* Fe$_{2}$TeO$_{6}$ in P4$_{2}$/mnm, temperature: 300: Boltzmann equation in PET-OMat, on a structure that the potential relaxed and DFT didn't mean lattice thermal conductivity at 300 K by the Boltzmann equation in a learned potential 16.41 W/(m K), lattice thermal conductivity in its best direction at 300 K by the Boltzmann equation in a learned potential 20.23 W/(m K), lattice thermal conductivity in its worst direction at 300 K by the Boltzmann equation in a learned potential 14.50 W/(m K), ratio of the best direction's lattice thermal conductivity to the worst's at 300 K by the Boltzmann equation in a learned potential 1.40, mean lattice thermal conductivity with one isotope of each element at 300 K by the Boltzmann equation in a learned potential 16.62 W/(m K), mean width of the phonons, as a share of their frequency, at 300 K by the Boltzmann equation in a learned potential 1.28 %
* Na$_{6}$XeO$_{8}$ in P$\bar{1}$: r²SCAN energy of formation -0.91 eV per atom
* AlGaDy in P6$_{3}$/mmc: phonons alone in r²SCAN, at 300 K mean free path of electrons at 300 K in r2SCAN 6.7 nm
* SrCa2Hf2O7 in Cmc21: r²SCAN with spin-orbit coupling spin splitting at the valence edge in r2SCAN 10 meV, spin splitting at the conduction edge in r2SCAN 65 meV, Rashba coefficient of the conduction edge in r2SCAN 0.42 eV Å, share of the conduction edge's spins on one axis in r2SCAN 100 %, overall share of the conduction edge's spins on one axis in r2SCAN 100 %